Simulation summary

| Compound | System | Method | Result |
|---|---|---|---|
| Al(iPr-amd)(C2H5) adsorbed on Al-terminated NiAl(100) | iPr-amd: N,N'-diisopropylacetamidinate | rev-vdW-DF2 | minimum Al(ads)-Al(surf) bond distance 2.51 angstrom; smallest bond length between C of the adsorbate and Al of the surface 2.07 angstrom; smallest bond length between N of the adsorbate and Al of the surface 2.01 angstrom; longest Al-C bond length in the adsorbate 2.52 angstrom; r_max(C–C), adsorbate-internal bonds 1.54 angstrom; d_Al–N of the adsorbed species 1.99 angstrom |
| AlH(N(CH3)3) on Ni2Al3(10-11), Al termination | - | rev-vdW-DF2 | minimum Al(ads)-Al(surf) bond distance 2.61 angstrom; smallest bond length between H of the adsorbate and Al of the surface 1.77 angstrom; d_Al–N of the adsorbed species 2.09 angstrom; d_C–N of the adsorbed species 1.48 angstrom; d_Al–H of the adsorbed species 1.74 angstrom |